Calculated properties

crystal, space group, method, formation enthalpy [eV per atom]
NiCu, Pm-3m, PBE, 0.09
NbSSe, P-3m1, optB88-vdW, -1.07